DFT results

Within rVV10, a neutral missing sulfur atom (next to 3 W) in ordered W₀.₅Mo₀.₅SSe (#156) (referenced to the elemental phases, 24 atoms per supercell, biaxial ε∥ = -1.5% in (0001)) is found to have a formation energy of 2.91 eV.

Within optB88-vdW, WMoN2 (Cm) is found to have a N(E) within ~0.4 eV of EF of 0.461 states/eV per atom.

Within optB88-vdW, the (010) surface of IrCuGe2 (Pnnm) (9.8 Å film) is found to have a N(E) within ~0.2 eV of EF of 0.557 states/eV per atom.

C substituting for N (5-fold site) in Sc2AgTiN4 (P-6m2) (25% C) was studied in PBEsol, where its unit-cell edge length a equals 3.547 Å, its c-axis lattice parameter equals 9.543 Å, its ⟨dNN⟩ (dopant site, 5-fold coordination) equals 2.188 Å and its lattice volume change on a per-atom basis equals 1.928 %.

ordered LaB₂O₄Br₀.₅Cl₀.₅ (#1) was studied in AM05, where its mean atomic volume equals 13.7 Å³ per atom.

A sheet of NbSnS4 (P2/m) (1 layer) was studied in PBE+D3(BJ), where its formation energy per atom equals -0.67 eV per atom.

The (100) surface of PtPdSi2 (Pmn21) (3.6 Å film) was studied in r²SCAN (remark: doubtful: it includes the strain energy of another functional's geometry), where its γ_surf equals 1.26 J/m².

Within rev-vdW-DF2, a sheet of HfZr3Se8 (P-3m1) (2 layers) is found to have an ionization energy of 5.71 eV.

Arsenic substituting for nitrogen in Ti₂CN (#141) (site fraction 1/8) was studied in PBEsol, where its N(E) within ~0.4 eV of EF equals 0.320 states/eV per atom.

Within PBEsol, gallium substituting for germanium in GeSi₃C₃Sn (#156) (site fraction 1/4) is found to have a substitution energy of -0.37 eV.

A neutral missing boron atom (5-fold site) in LaB₄C₂ (#38) (supercell size: 28 atoms, reference: pure elements) was studied in PET-OMat-S (machine-learned potential), where its formation energy equals 0.64 eV.

Ta₅NbCN₂ (#1) was studied in r²SCAN, where its mean atomic volume equals 13.4 Å³ per atom.

B1 NbC was studied in r2SCAN+SOC (remark: doubtful), where its N(E) within ~0.4 eV of EF equals 0.348 states/eV per atom.

Within r²SCAN, WMoS4 (Pmma) (remark: doubtful: it includes the strain energy of another functional's geometry) is found to have a formation energy per atom of -0.94 eV per atom.

hcp Fe was studied in PBEsol, where its unit-cell edge length a equals 2.429 Å, its c-axis lattice parameter equals 3.840 Å, its crystal density equals 9.450 g/cm3, its mean distance to the closest neighbouring atom equals 2.378 Å and its smallest interatomic separation equals 2.378 Å. When Fe (α, Im-3m) is measured, the density is 7.87 g/cm³.

Within MACE-MPA-0 (machine-learned potential), lithium substituting for zinc (next to 6 Ge, 4 Ti and 2 Zn) in Zn₃Ti₂Ge₃ (#12) (site fraction 1/9) is found to have a substitution energy of -0.04 eV.

A (010) slab of ordered NbAs₀.₅P₀.₅ (#44) (thickness t = 6.8 Å) was studied in PBEsol, where its WF equals 4.67 eV.

Within PET-OMAD-S (machine-learned potential), a neutral missing gallium atom (next to 1 As and 3 Sb) in ordered In₀.₅Ga₀.₅As₀.₂₅Sb₀.₇₅ (#160) (supercell size: 32 atoms, reference: pure elements) is found to have a formation energy of 2.31 eV.

Within LDA, the (110) surface of Zr2CN (P4/mmm) (9.2 Å film) is found to have a WF of 3.53 eV.

Within rSCAN, tetragonal SrHfO3 (I4/mcm) is found to have a calculated bandgap energy of 4.66 eV. In experiments on SrHfO3 (cubic perovskite, Pm-3m), the band gap is 6.1 eV.

Cadmium substituting for aluminum (site 1 of 2) in AlF₃ (#63) (site fraction 1/6) was studied in PBEsol, where its net spin magnetisation per cell equals 1 μ_B and its highest spin moment of any atom equals 0.182 μ_B.

ordered Ba₀.₅Ca₀.₅ReH₉ (#164) was studied in PET-OMAD-S (machine-learned potential), where its highest phonon frequency at q = 0 for the cell used in the calculation equals 2230 cm-1.

A neutral In interstitial in In5P3AsSb (Cm) (30-atom cell, from the pure elements) was studied in PBEsol+D3(BJ) (remark: doubtful: it includes the strain energy of another functional's geometry), where its formation energy equals 1.37 eV.

PbSnTe2 (R-3m) was studied in HSE06, where its calculated bandgap energy equals 0.74 eV.

A (110) slab of zinc-blende GaN (#216) (thickness t = 8.0 Å) was studied in r²SCAN (remark: doubtful: it includes the strain energy of another functional's geometry), where its γ_surf equals 1.99 J/m².

Within PBE+D3(BJ), an ultrathin sheet of CdHgPCl (#160) (2 monolayers) is found to have a cleaving energy of 0.26 J/m².

An ultrathin sheet of SnSSe (#11) (2 monolayers) was studied in PBE+D3(BJ), where its cleaving energy equals 0.35 J/m².

Within PBE, Zr₂O₂TeS (#4) is found to have a crystal density of 5.966 g/cm3, a mean distance to the closest neighbouring atom of 2.311 Å, a unit-cell edge length a of 5.916 Å, a cell parameter along the b axis of 5.910 Å, a c-axis lattice parameter of 5.958 Å and a lattice parameter β (conventional cell) of 91.48 °.

Within PBEsol, a (100) slab of TiW (#65) (thickness t = 6.3 Å) is found to have a N(E) within ~0.2 eV of EF of 1.719 states/eV per atom.

Within r2SCAN+D3(BJ), NaScZn₄N₄ (#10) is found to have an electron effective mass m* of 0.18 m_e.

Within LDA, phosphorus substituting for germanium in ordered Si₁.₅Ge₀.₅C (#119) (site fraction 1/5) is found to have a substitution energy of -0.82 eV.

Within PBE, TaNb2P3 (P-6m2) is found to have a N(E) within ~0.4 eV of EF of 0.272 states/eV per atom.